Computed values

- Li2Ga3SbO8 (R-3m): Boltzmann equation in r2SCAN r2SCAN BTE coherent share of κ_lat at 300 K 3 %, isotropic average of the lattice thermal conductivity tensor at 300 K (Boltzmann transport, r2SCAN meta-GGA) 13.85 W/(m·K), ratio of the largest to the smallest principal lattice thermal conductivity at 300 K calculated with r2SCAN 1.2, κ_lat along the lowest-conductivity axis (T = 300 K, r²SCAN) 13.13 W/(m·K), mean phonon Γ/ω (r2SCAN, 300 K) 1.6 %
- RbCdF3 (I4/mcm): r2SCAN ε∞ 2.31, lowest optical phonon frequency at Γ 27 1/cm, maximum phonon frequency ω_max at Γ (with NAC) 497 1/cm
- CaAuZn (Pnma): r2SCAN net spin moment 0.0 μB/atom
- La₂O₂Te (I4/mmm): r2SCAN+rVV10 enthalpy of formation -3.3 eV/atom
- ThC₂ (C2/c): r2SCAN+rVV10 density ρ 9.16 g cm⁻³, E_compound − E_competing phases 15 meV per atom, atomisation energy per atom 7.65 eV/atom, DOS at EF 0.39 per eV per atom; vs expt.: ThC2 (monoclinic, C2/c): density 8.96 g/cm³, cohesive energy 7.35 eV per atom (atomization energy from thermochemical data at 298 K)
- Ge₂SeBr₂ (Cm): the Wannier-Mott model (on r2SCAN's masses and permittivity) Wannier exciton Bohr radius aX 22.2 Å, Eb (Wannier-Mott) 0.038 eV
- BaUO₂Br₆ (P1): PBEsol density ρ 4.54 g cm⁻³
- NS (Cmc2₁): r2SCAN enthalpy of formation 0.6 eV/atom; vs expt.: S4N4 (phase not stated): formation enthalpy 460 kJ/mol (relative to amorphous sulphur and N2 gas, decomposition calorimetry)